First-principles data

[rev-vdW-DF2] supported Sn3 cluster on low-cristobalite SiO2(101) covered with OSiMe3 at 2.4 groups/nm² and OH at 2.4 groups/nm², adsorption only, no surface reaction (remark: the same calculation in r2SCAN+rVV10 missed its lab check; may include a change of the surface itself; an atom lies within the surface; the flat form isn't level): E(heaped or upright) − E(flat-lying) = -0.11 eV
[r2SCAN+rVV10] bare, unpassivated (001) surface of the monoclinic polymorph of HfO2, surface O atom (bonded to 2 Hf, and to Al of the adsorbate; level with the adsorbate-free surface's top heavy atom) beside intact adsorbed AlEt3, coverage = 0.95/nm2 (remark: the surface is metastable, as it has a lower form; at best metastable, as a reacted form is lower): min. O-Hf bond distance = 2.04 Å, longest O–Hf bond = 2.18 Å, O–Al(ads) bond length = 1.79 Å